rev-vdW-DF2 gives InAl4P5 (Imm2) a computed VBM–CBM gap of 1.45 eV.
HSE predicts that RhNa2CsCl6 (#148) (at 6 GPa) has a computed minimum direct energy gap of 3.826 eV.
LAK predicts that NbTa5C3 (#8) (remark: doubtful: it includes the strain energy of another functional's geometry) has an enthalpy of mixing ΔH_mix from the P-31m end members Nb2C and Ta2C of -0.507 meV atom⁻¹.
GGA-PBEsol gives AlGaAs2 (#156) (+0.5% (0001) biaxial strain) (remark: without LO-TO splitting) an ω_max(Γ) of 352 cm-1.